Computed values

| compound | space group | system | method | remark | result |
|---|---|---|---|---|---|
| 4H-SiC | - | Mg dopant on a Si site adjacent to a native C interstitial, 4H polytype, charge 0, C1 symmetry, local vibrational mode: the highest of 2, mainly a stretch of C-C | r2SCAN meta-GGA | the structure may be metastable in r2SCAN | change in harmonic wavenumber when the defect's carbon-12 atom is replaced by carbon-13 -33.4 cm-1; ¹²C→¹³C isotope shift of the harmonic frequency for one C atom 1.24 Å from the defect's C -42.2 cm-1 |
| diamond cubic Si | Fd-3m | Sb on Si's site next to interstitial N, charge 0, Cs symmetry, local vibrational mode: the 2nd highest of 3 | r2SCAN meta-GGA | - | Δω_harm (¹⁴N → ¹⁵N at the defect N) -13.1 cm-1; Δω_harm (²⁸Si→³⁰Si, one Si at 1.74 Å from defect N) -5.7 cm-1 |
| monoclinic HfO2 | P21/c | S on O's site next to interstitial H, charge -1, at a 3-fold site of O, C1 symmetry, local vibrational mode: the highest of 3 | r2SCAN meta-GGA | - | H→D isotope shift of the defect's harmonic vibrational frequency -462.5 cm-1; ratio of harmonic wavenumbers before and after replacing the H atom in the defect with deuterium 1.402 |